Computed values

With HSE06 hybrid DFT, we obtain for In<sub>2</sub>La<sub>2</sub>O<sub>8</sub>RbTl<sub>3</sub> in No. 12 an average bond length from Rb to its 6 closest atoms of 2.861 Å and an average bond length from Tl to its 6 closest atoms of 2.935 Å.
With r2SCAN meta-GGA, we obtain for Br<sub>2</sub>InRb in No. 15 an average bond length from Rb to its 6 closest atoms of 3.447 Å.